Calculations on Ba₂CaV₂O₈ in R-3m with r²SCAN yield a ΔHf of -3.08 eV atom⁻¹.
With HSE, we obtain for TaMnS₄ in P2/m (remark: doubtful: it includes the strain energy of another functional's geometry) an excess enthalpy over a mechanical mixture of R-3m MnS₂ and R-3m TaS₂ of -31.35 meV per atom.